Computed values

the hexagonal AlFeMn (11-24) surface (P63/mmc) was studied in r²SCAN (remark: perhaps lowered by a distortion), where its specific surface energy equals 1.91 J/m². Within HSE06+D3, V2OCl4 (P-1) is found to have a calculated smallest direct band-gap energy E_g,dir of 2.49 eV and a mass density of 3.10 g/cm3. The (110) surface of Cs5Ge2TeS6 (P-1) was studied in r²SCAN, where its specific surface energy equals 0.16 J/m². Within r2SCAN+rVV10, monoclinic RuSbTe4 (P2/m) is found to have a mean atomic volume of 27.6 A^3/atom.